Computed values

Within DFT-r2SCAN, the Σ25 (710)[001] symmetric tilt grain boundary in diamond-cubic Si (remark: from thin grains and few k-points, so it can be tenths of an eV off; the cell has a built-in field) is found to have a highest occupied level relative to the bulk valence band maximum of -0.22 eV and a lowest unoccupied state energy referenced to the bulk conduction-band minimum of 0.04 eV.
the (130) TB in monoclinic HfO2 was studied in DFT-r2SCAN (remark: from thin grains and few k-points, so it can be tenths of an eV off; a lower structure may exist), where its highest occupied level relative to the bulk valence band maximum equals 0.18 eV and its lowest unoccupied state energy referenced to the bulk conduction-band minimum equals 0.04 eV.
Within DFT-r2SCAN, the Σ19 (532)[-111] symmetric tilt grain boundary in rock-salt MgO (remark: from thin grains and few k-points, so it can be tenths of an eV off) is found to have a highest occupied level relative to the bulk valence band maximum of 0.37 eV and a lowest unoccupied state energy referenced to the bulk conduction-band minimum of -1.47 eV.
Within DFT-PBEsol, the Σ13 (431)[-111] symmetric tilt grain boundary in diamond-cubic C (remark: from thin grains and few k-points, so it can be tenths of an eV off; the cell has a built-in field) is found to have a highest occupied level relative to the bulk valence band maximum of -0.14 eV and a lowest unoccupied state energy referenced to the bulk conduction-band minimum of -0.15 eV.
the beta-Ga2O3 (-401) twin GB was studied in DFT-r2SCAN (remark: from thin grains and few k-points, so it can be tenths of an eV off; the two grains' band edges are offset, which narrows the gap), where its highest occupied level relative to the bulk valence band maximum equals 0.27 eV and its lowest unoccupied state energy referenced to the bulk conduction-band minimum equals -0.08 eV.
Within DFT-r2SCAN, the rutile SnO2 (112)[1-10] symmetric tilt grain boundary (remark: from thin grains and few k-points, so it can be tenths of an eV off) is found to have a highest occupied level relative to the bulk valence band maximum of 0.25 eV and a lowest unoccupied state energy referenced to the bulk conduction-band minimum of -0.20 eV.
Within DFT-PBEsol, the Σ5 (210)[001] symmetric tilt grain boundary in rutile TiO2 (remark: from thin grains and few k-points, so it can be tenths of an eV off; may depend on the cell's size; a lower structure may exist) is found to have a highest occupied level relative to the bulk valence band maximum of -0.10 eV and a lowest unoccupied state energy referenced to the bulk conduction-band minimum of 0.02 eV.